Calculated properties

| formula | symmetry | case | theory | remark | result |
|---|---|---|---|---|---|
| gaseous AlH2(AsH3) | - | name: (arsine)dihydridoaluminium | binary-encounter-Bethe (BEB) theory on G0W0 levels//ωB97X-D3(BJ) | not checked against measurements | electron-impact total ionization cross section (TICS) at 50 eV 10.4 Å²; electron-impact total ionization cross section (TICS) at 70 eV 10.1 Å²; electron-impact total ionization cross section (TICS) at 100 eV 9.10 Å²; electron-impact total ionization cross section (TICS) at 200 eV 6.48 Å²; electron-impact total ionization cross section (TICS) at 500 eV 3.50 Å²; electron-impact total ionization cross section (TICS) at 1000 eV 2.05 Å² |
| amorphous Ga2O3 | - | Ga atom (neighbours O at 1.77, 1.81, 1.86 and 1.90 Å; nearest metal Ga at 2.82 Å; 5.41 Å from the defect) at an O vacancy holding one H (charge 0; as H on metal; the missing O was bonded to 3 Ga; nearest metals Ga at 1.5 Å, Ga at 2.0 Å, Ga at 3.0 Å, Ga at 3.2 Å and Ga at 3.3 Å) | HSE06 on r²SCAN geometries | not checked against measurements; a learned potential made the glass; this method's Ga and In couplings were 30 to 70% too small in two measured radicals; the isotropic part lacks core polarization; this form is never the stable one in HSE06 | Fermi contact term of the ⁶⁹Ga nucleus 50.3 MHz; principal value of A(⁶⁹Ga) with the smallest magnitude 48.5 MHz; ⁶⁹Ga HFC tensor principal value of intermediate magnitude 48.6 MHz; principal ⁶⁹Ga HFCC (largest in magnitude) 53.7 MHz |
| the gas-phase protolysis Sc(MeCp)3 + HI → Sc(MeCp)2I + MeCpH | - | MeCpH: 1-methylcyclopentadiene | transition-state theory with Eckart tunneling on r²SCAN-D4//ωB97X-D3(BJ) | the same calculation in ωB97M-V missed its lab check on rates | log₁₀[k∞(100 °C)/(cm³ molec⁻¹ s⁻¹)] -13.2; log₁₀[k∞(200 °C)/(cm³ molec⁻¹ s⁻¹)] -13.4; log₁₀[k∞(300 °C)/(cm³ molec⁻¹ s⁻¹)] -13.4; log₁₀[k∞(400 °C)/(cm³ molec⁻¹ s⁻¹)] -13.5 |
| wurtzite aluminium nitride | P63mc | Ti interstitial (Ti_i), q = +2, 2 unpaired spins | DFT-r2SCAN | - | nearest-neighbor Ti–N distance 2.00 Å; radial force constant of the shortest Ti–N pair 11.7 eV/Å²; 2nd to 3rd shortest Ti–N interatomic distance 2.16 Å; bond-stretching force constant between titanium and each of its 2nd to 3rd closest nitrogen atoms 6.5 eV/Å²; 4th to 5th shortest Ti–N interatomic distance 2.26 Å; k_stretch(Ti–N) for the 4th–5th nearest N 3.3 eV/Å² |
| aqueous cleavage of the Si-Si bond of SiHF-Si on an edge of a ten-atom cage cut from silicon and capped with H, as on a (100) face (a cluster model of silicon) by acid hydrolysis with H3O⁺ | - | 3 added explicit waters, c(etchant) = 1 mol/L, along the associative path | r²SCAN-D4/SMD//B3LYP-D4 | this method missed its lab check; probably too high, as the hydronium must stay beside the bond | Gibbs free energy barrier at 25 °C (largest rise from the reactants or any preceding minimum) 148.1 kJ/mol; decadic logarithm of the Eyring–Polanyi rate per bond in s⁻¹ at 25 °C with etchant at 1 mol dm⁻³ -13.2 |
| fluorite calcium difluoride | - | Bi replacing Ca (BiCa) | DFT-HSE06 | - | nearest-neighbour Bi–F distance, charge state -2 2.27 Å; Bi dopant offset from the lattice site at q = -2 0.74 Å; nearest-neighbour Bi–F distance, charge state -3 2.39 Å; Bi dopant offset from the lattice site at q = -3 0.91 Å |
| unmodified nickel (111) | - | ordered monolayer of the thiol C8H18S (R-SH → RS* + ½ H2, R = octyl), surface density 4.81 molecules per nm², 1 in each cell | BEEF-vdW on rev-vdW-DF2 geometries | not checked against measurements | SAM formation energy per molecule vs the unfunctionalized surface and gas-phase precursor (negative if exothermic) -1.64 eV; surface work function prior to functionalisation 5.27 eV |
| gaseous PCl2(NEt2) | - | name: dichloro(diethylamino)phosphine | CCSD(T)//ωB97X-D3(BJ) | not checked against measurements | IP_vert 9.17 eV; EA_ad 0.78 eV; anion vertical electron detachment energy (VEDE) 3.07 eV |
| amorphous SiO2 (1.4 free OH per nm²) | - | ligand transfer O* + CH3COCl → O-CO(CH3)* + Cl*, which hands Cl to a top Si atom (originally bonded to 4 O), surface unit cell of 1.45 nm² | r²SCAN+rVV10 | one patch of a glass that a learned potential made; the site is in a strained three-membered ring; the surface is metastable, as it has a lower form | Cl-Si separation at the saddle point (bond formed in the reaction) 2.38 Å; C-O separation at the saddle point (bond formed in the reaction) 2.05 Å; interatomic C-Cl distance in the activated complex (bond cleaved by the reaction) 2.18 Å; lower bound on the imaginary frequency of the transition state 198 cm⁻¹ |
| Ga on Nb's site in amorphous Ni60Nb40 | - | mean over sites | DFT-r2SCAN | this method missed its lab check; a learned potential made the glass; only 1 site gave a value; sites were chosen for an easy hop of the host's atom | relative activation energy for vacancy hopping vs Nb (barrier difference less binding) -0.34 eV |
| CdF2(111) | - | reaction Cd(HCOO)2* → Cd vacancy + Cd(HCOO)2(g) at a top Cd atom (originally bonded to 7 F), surface unit cell of 1.50 nm² | RPBE//r²SCAN+rVV10 | not checked against measurements; a state may be metastable | etch product desorption energy 1.51 eV |
| ordered AlSb0.5As0.5 | P-4m2 | Sn replacing As (SnAs), ordered alloy | DD-RSH-CAM | this method missed its lab check on levels | FWHM at 300 K of the luminescence from electron capture by a centre of charge 0 0.27 eV |
| oxygen-modified germanium (100) (starting surface: clean, p(2×2) asymmetric dimers, amount added: 0.8 atoms/nm²) | - | recoil ejection of O from the surface, O recoil perpendicular to and away from the surface, outermost site, 2 O–Ge surface bonds, cell area 1.28 nm², 0 K | r²SCAN molecular dynamics | this method missed its lab check on differences between elements' cohesive energies | minimum recoil energy for ejection 6.73 eV; threshold recoil energy as a multiple of the removal energy without relaxation 1.10 |
| amorphous SiO2 between TaN(001) electrodes with 4.0 more O per nm² | - | O on N's site (in the electrode's outer plane; nearest its centre are O at 0.0 Å, Ta at 2.2 Å and Ta at 2.3 Å) in a stack | PBEsol on r²SCAN geometries | atoms' shifts narrowly missed their lab check; one small model of the interface | defect-induced initial-state Ta 4f CLS of a single atom at 2.2 Å from the centre of the defect 0.14 eV; defect-induced Ta 4f BE shift without final-state effects (one atom 2.3 Å from the defect center, lower signed value of the 2 site types there) -0.20 eV; defect-induced Ta 4f XPS binding energy shift in the initial-state approximation for the one atom of the higher-valued of 2 types located 2.3 Å from the center of the defect 0.09 eV; defect-induced initial-state Ta 4f CLS of a single atom at 2.4 Å from the centre of the defect -0.03 eV; defect-induced initial-state Ta 4f CLS of a single atom at 2.6 Å from the centre of the defect -0.24 eV; defect-induced initial-state O 1s CLS of a single atom at 2.9 Å from the centre of the defect 0.07 eV |
| amorphous HfO2 on an amorphous InGa3Zn2O8 substrate | - | O atom (bonded to 1 Ga at 1.81 Å and 2 Zn at 1.92 to 1.93 Å; 5.3 Å from the defect's centre; 0.3 Å into the amorphous InGa3Zn2O8 from the interface) at an O vacancy (charge 0; 1.1 Å into the amorphous HfO2 from the interface) in a stack | HSE06 ΔSCF | atoms' shifts narrowly missed their lab check; one small model of the interface | ΔBE(O 1s) vs. the interior mean of defect-free amorphous InGa3Zn2O8 -1.02 eV |
| orthorhombic (Pca2_1) HfO2(001) ferroelectric capacitor with W(110) electrodes at zero bias | - | 8 cation planes thick, bcc W strained to fit the film, abrupt single-domain model, polarization counted from cubic fluorite, with 1/2 H added for each outermost cation at its top interface, polarized away from the top interface | r²SCAN+rVV10 | not checked against measurements | shift in the top-electrode electron injection barrier, referenced to the stoichiometric interface 0.15 eV |